Simulation summary

| Formula | Space group | Case | Functional | Result | experimental value |
|---|---|---|---|---|---|
| Ni2GeO4 | Fd-3m | at 5 GPa | DD-r2SCANH | maximum local spin moment 1.712 μB; median optical transition energy 10.50 eV | Ni2GeO4 (cubic, Fd-3m) at ambient pressure: ordered moment = 2.2 μB (for Ni, 4.2 K) |
| Be2Mg3Se2Te3 | R3m | - | PET-OMat-S (machine-learned potential) | average volume per atom 26.8 Å^3/atom | - |